DFT results

formula, symmetry, system, theory, lowest Γ-point phonon frequency excluding acoustic modes (imaginary reported as negative) [cm^-1]
hexagonal W2P3, P6_3/mmc, -, r2SCAN+D3(BJ), -28.96
tetragonal Hf2VAu, P4/mmm, -, HSE12s, 87.25
monoclinic Y2H2SeS3, Pm, "ε = +1.5% along [010], all other strain components zero", r2SCAN+D3(BJ), 63.73
Ga2AlB2P5, R3m, on the lattice of Ga2AlB2As5, GGA-PBEsol, 65.52